Q: What does r2SCAN+rVV10 give for cubic Mg2Ge(110) with a marcasite-type CuSe2(010) overlayer (remark: this method failed a lab check: work of separation)?
A: The ideal work of separation (W_sep) is 2.25 J m⁻².

Q: What does r²SCAN give for Pd5In3 on a Ge(111) substrate?
A: The energy per unit interface area is 0.69 J m⁻².

Q: What does HSE06+SOC give for the Cd0.75Zn0.25S–Ge heterointerface on a (110) Ge substrate?
A: The valence band offset of Cd0.75Zn0.25S with respect to Ge is -1.897 eV, the theoretical bandgap of Cd0.75Zn0.25S is 2.289 eV and the theoretical bandgap of Ge is 0.716 eV.

Q: What does r2SCAN+rVV10 give for Sn(100) on a LaScO3(001) (orthorhombic perovskite structure) substrate (remark: this method failed a lab check: a work of adhesion's change between two substrates)?
A: The separation work is 0.81 J m⁻², the interfacial work of adhesion (bounded above by 2γ of the metal) is 0.81 J m⁻² and the θ_c is 68 deg.